Calculations on Hf3S5Te (space group R3) with PET-OMat-S+D3(BJ) (machine-learned potential) yield an energy of formation of -1.55 eV/atom.